Computed values

| Compound | Case | Method | Remark | Result |
|---|---|---|---|---|
| Ru(0001), with a quarter layer of O in hcp hollows (2×2), after adsorbing 7.9 F per nm² | 1.01 nm² cell | r2SCAN+rVV10 | - | mean Bader charge per added fluorine atom bonded to 1 Ru -0.57 e; average F–Ru bond length of added F bonded to 1 Ru 1.893 Å |
| Ge(100) slab with Cl surface coverage of 6.3 atoms per square nanometre, built from the bare p(2×2) surface with buckled dimers | 1.28 nm² surface cell | r2SCAN+rVV10 | - | mean Bader charge per added chlorine atom bonded to 1 Ge -0.51 e; average Cl–Ge bond length of added Cl bonded to 1 Ge 2.150 Å |
| initially bare Al(110), after adsorbing 6.7 S per nm² | 0.90 nm² cell | r2SCAN+rVV10 | a rebuilt layer, which a real surface needn't reach | mean Bader charge per added sulfur atom bonded to 3 Al -1.63 e; average S–Al bond length of added S bonded to 3 Al 2.343 Å |
| Mo(100) + 15.2 Cl/nm² (adsorbed on the bare surface) | 0.79 nm² surface cell | r2SCAN+rVV10 | a rebuilt layer, which a real surface needn't reach; r2SCAN+rVV10's magnetism here may be an artefact | mean Bader charge per added chlorine atom bonded to 4 Mo -0.59 e; average Cl–Mo bond length of added Cl bonded to 4 Mo 2.628 Å |
| rearranged form of bare β-Ga2O3(010), after replacing 10.2 O per nm² by S | 1.37 nm² surface cell | r2SCAN+rVV10 | a rebuilt layer, which a real surface needn't reach | mean Bader charge per added sulfur atom bonded to 3 Ga -0.88 e; average S–Ga bond length of added S bonded to 3 Ga 2.353 Å |
| OH-terminated a-Al2O3 with 0.9 HF/nm² adsorbed (rearranged structure) | 1.11 nm² surface cell | r2SCAN+rVV10 | a rebuilt layer, which a real surface needn't reach; one patch of a glass that a learned potential made | mean Bader charge per added hydrogen atom bonded to 1 O 0.64 e; average H–O bond length of added H bonded to 1 O 0.999 Å |
| initially bare TiN(100) with 1.4 × 10¹⁴ N cm⁻² replaced by O | 0.71 nm² surface cell | r2SCAN+rVV10 | - | mean Bader charge per added oxygen atom bonded to 5 Ti -1.44 e; average O–Ti bond length of added O bonded to 5 Ti 2.207 Å |
| initially clean monoclinic ZrO2(-111) with 1.5 × 10¹⁴ O atoms per cm² replaced, each by 2 Cl atoms | 1.33 nm² surface cell | r2SCAN+rVV10 | - | mean Bader charge per added chlorine atom bonded to 2 Zr -0.70 e; average Cl–Zr bond length of added Cl bonded to 2 Zr 2.686 Å |
| a rearranged form of amorphous SiO2 with OH, after adsorbing 1.4 HF per nm² | 1.45 nm² cell | r2SCAN+rVV10 | a rebuilt layer, which a real surface needn't reach; one patch of a glass that a learned potential made | mean Bader charge per added fluorine atom bonded to 1 Si -0.87 e; average F–Si bond length of added F bonded to 1 Si 1.593 Å |
| restructured amorphous InGaZnO4 bearing OH groups, of which 3.4 per nm² have been replaced with bromine | 1.16 nm² surface cell | r2SCAN+rVV10 | a rebuilt layer, which a real surface needn't reach; one patch of a glass that a learned potential made | mean Bader charge per added bromine atom bonded to 1 Ga -0.54 e; average Br–Ga bond length of added Br bonded to 1 Ga 2.288 Å |
| Si(100) slab with F surface coverage of 5.1 atoms per square nanometre, built from the bare p(2×2) surface with buckled dimers | 1.18 nm² surface cell | r2SCAN+rVV10 | - | mean Bader charge per added fluorine atom bonded to 1 Si -0.87 e; average F–Si bond length of added F bonded to 1 Si 1.604 Å |
| HBr/anatase-TiO2(101) (coverage 0.9 nm⁻², clean starting surface) | 1.16 nm² surface cell | r2SCAN+rVV10 | - | mean Bader charge per added bromine atom bonded to 1 Ti -0.57 e; average Br–Ti bond length of added Br bonded to 1 Ti 2.480 Å |